α-cristobalite SiO2(101) with 4.9 single silanols per nm², band of the rock of CH3 bonded to C (mixed with the C-C stretch of CH3 bonded to C; 2 modes per cell) at the reacting site before the step O-Ru(EtCp)* + N2H4 → O-Ru(NHNH2)* + EtCpH (earlier: Ru(EtCp)(dmpd) binds at O-H and loses dmpd as Hdmpd; dmpd = 2,4-dimethylpentadienyl), 1.6 nm² cell by DFT-PBEsol (remark: such values missed their lab check in r2SCAN+rVV10; another conformer than in r2SCAN+rVV10) => intensity-weighted mean harmonic frequency 1048 cm-1